Simulation summary

BaScAgSe3 (Cmcm), using the BaYAgSe3 cell parameters by PET-OMAD-S (machine-learned potential) => lowest optical phonon at the zone centre (negative if imaginary) 39.57 cm⁻¹
Cd2Pt3Si (R-3m) by SevenNet-0 (machine-learned potential) => lowest optical phonon at the zone centre (negative if imaginary) -27.94 cm⁻¹
CuPd2In3 (P-3m1) by r²SCAN => lowest optical phonon at the zone centre (negative if imaginary) 57.54 cm⁻¹
CdZnTe2 (Pmm2) by GGA-PBEsol => lowest optical phonon at the zone centre (negative if imaginary) 27.77 cm⁻¹
Ta2CrTiMn2 (C2/m) by PET-OMat-S (machine-learned potential) => lowest optical phonon at the zone centre (negative if imaginary) 133.4 cm⁻¹
CaLaNS (R3m) by PET-MAD-S 1.6 (machine-learned potential) => lowest optical phonon at the zone centre (negative if imaginary) 119.7 cm⁻¹, mean lattice thermal conductivity at 300 K 5.510 W/(m K), lattice thermal conductivity across the c axis at 300 K 5.559 W/(m K), lattice thermal conductivity along the c axis at 300 K 5.411 W/(m K), mean lattice thermal conductivity at 300 K with a single isotope of each element 5.532 W/(m K)
Ti2ZnN (P63/mmc), uniaxial strain ∥ [1-100]: +2.4% by AM05 => lowest optical phonon at the zone centre (negative if imaginary) 81.23 cm⁻¹
NaMgBi (R-3m) by GGA-PBEsol => lowest optical phonon at the zone centre (negative if imaginary) 38.17 cm⁻¹, mean lattice thermal conductivity at 300 K 3.112 W/(m K), lattice thermal conductivity across the c axis at 300 K 3.491 W/(m K), lattice thermal conductivity along the c axis at 300 K 2.355 W/(m K), mean lattice thermal conductivity at 300 K with a single isotope of each element 3.123 W/(m K)